{"compound": "Cs2TlScF6", "space_group": "P21/c, monoclinic", "method": "r2SCAN meta-GGA", "magnetic moment per atom [μB/atom]": 0.0}
{"compound": "RbMoNS2", "space_group": "Cmcm, orthorhombic", "method": "HSE06 hybrid DFT", "theoretical direct band gap [eV]": 1.45}
{"compound": "KTlCu2S2", "space_group": "P4/nmm", "method": "r2SCAN meta-GGA", "magnetic moment per atom [μB/atom]": 0.0}
{"compound": "LiFe4VO8", "space_group": "C2/m, monoclinic", "method": "r2SCAN+U", "volume [Å^3/atom]": 10}
{"compound": "Sc2Fe3Co", "space_group": "P63/mmc", "method": "r2SCAN meta-GGA", "volume [Å^3/atom]": 15}
{"compound": "LiFe4PdO8", "space_group": "C2/m", "method": "r2SCAN+U", "formation energy [eV/atom]": -1.6}
{"compound": "α-quartz-type iron(III) phosphate", "method": "HSE06 hybrid DFT", "lowering of the HSE06 energy gap when all spins are set parallel [eV]": 0.11, "HSE06 band gap in the ferromagnetic state [eV]": 4.08}
{"compound": "FeF2 (ferrous fluoride)", "space_group": "Pbca, orthorhombic", "method": "r2SCAN+U", "maximal altermagnetic spin-splitting energy [eV]": 0.02, "mean altermagnetic band splitting [eV]": 0.004, "energy by which the lowest altermagnetic ordering is favored over its best non-AM competitor [meV per magnetic atom]": 2.1}
{"compound": "NbBe2H9", "space_group": "P1, triclinic", "method": "HSE06 hybrid DFT", "theoretical VBM–CBM gap [eV]": 3.5}
{"compound": "KGe", "space_group": "C2/c", "method": "HSE06 hybrid DFT", "theoretical VBM–CBM gap [eV]": 1.4}
{"compound": "PbCO3 (lead(II) carbonate)", "space_group": "P213, cubic", "method": "r2SCAN meta-GGA", "magnetic moment per atom [μB/atom]": 0.0}
{"compound": "Li4SrAs2", "space_group": "R-3m, rhombohedral", "method": "GGA-PBE", "theoretical VBM–CBM gap [eV]": 0.9}